| compound | case | functional | remark | infrared intensity (per cell, field normal to the surface) [km/mol] |
|---|---|---|---|---|
| α-cristobalite SiO2(101) surface with 4.9 single silanol groups per nm² | band of the Hf-N stretch of N bonded to two C and Hf (mixed with the rock of CH3 bonded to N; 2 modes per cell) at the reacting site after the step Hf-O-H* + Hf(NMe2)4 → Hf-O-Hf(NMe2)3* + HNMe2 (earlier: HfCl4 binds at O-H and loses Cl as HCl, then H2O replaces the grafted group's Cl with OH, releasing HCl (three times)), 1.6 nm² surface cell | r2SCAN+rVV10 | not checked against measurements; the product may have lower forms | 75 |